clean Si(001)-2×1, with its top two layers of Ge, neutral Te atom on Si's site, 2.36 nm² cell by rev-vdW-DF2//r2SCAN+rVV10 (remark: r2SCAN+rVV10 missed its lab check; includes a rearrangement of the surface; may include the trapping of the dopant's carrier; the dopant has lost some of that site's bonds) -> segregation energy from the ninth to the fourth atomic layer (under a dimer row), negative if favourable -0.95 eV
otherwise H-covered Si0.25Ge0.75(001)-2×1, band of the scissor of BH2 bonded to two Si (one mode per cell) at the reacting site after the step B2H6(g) → BH3* + BH3(g) (at the two atoms of one dimer (bare Si and bare Si)), 2.5 nm² cell by r2SCAN+rVV10 (remark: the product may have lower forms) -> ν̃_harm 1056 cm-1, ω_harm (D in place of H) 789 cm-1